Computed values

Task: estimate the HSE06 result for a nearest-neighbor Nb_Hf–Si_Hf pair in m-HfO2 (total magnetic moment 1 μB for q = +2 and 0 μB for q = +1) (remark: the same atoms are lower as another defect; such values missed their lab check).
Answer: ħω_eff, charge state q = +2, along the +2/+1 configuration coordinate 28 meV, reorganization energy in charge state +1, from the optimized geometry of charge state +2 1.53 eV, HR factor, q = +1, starting at the q = +2 geometry 43, ħω_eff, charge state q = +1, along the +2/+1 configuration coordinate 32 meV and emission FWHM at 0 K for electron capture in charge state +2 0.62 eV

Q: What does r2SCAN give for B on Ga's site next to Fe on Ga's site in wurtzite GaN (space group P63mc) (net spin 4 μB at charge +1 and 5 μB at charge 0) (remark: may be a broken-symmetry spin state; such values missed their lab check)?
A: The ħω_eff, charge state q = +1, along the +1/0 configuration coordinate is 31 meV, the reorganization energy in charge state 0, from the optimized geometry of charge state +1 is 1.08 eV, the HR factor, q = 0, starting at the q = +1 geometry is 18, the ħω_eff, charge state q = 0, along the +1/0 configuration coordinate is 58 meV and the emission FWHM at 0 K for electron capture in charge state +1 is 0.34 eV.

Task: estimate the r2SCAN result for Pt on Ti's site in rutile TiO2 (space group P42/mnm) (net spin 1 μB at charge +1 and 0 μB at charge 0) (remark: depends on the cell's size; such values missed their lab check).
Answer: ħω_eff, charge state q = +1, along the +1/0 configuration coordinate 28 meV, reorganization energy in charge state 0, from the optimized geometry of charge state +1 0.59 eV, HR factor, q = 0, starting at the q = +1 geometry 13, ħω_eff, charge state q = 0, along the +1/0 configuration coordinate 31 meV and emission FWHM at 0 K for electron capture in charge state +1 0.44 eV